Simulation summary

When the reaction Ir(C2H4)2* → Ir(C2H4)* + C2H4* on Ir(111) is calculated with rev-vdW-DF2, the transition-state Ir–C bond length for the bond being broken is 2.86 angstrom, the TS imaginary mode frequency with a frozen slab (absolute value) is 80 1/cm, the net Bader charge of the adsorbate at the transition state is -0.05 e and the zero-point energy correction to the forward activation energy is -0.06 eV.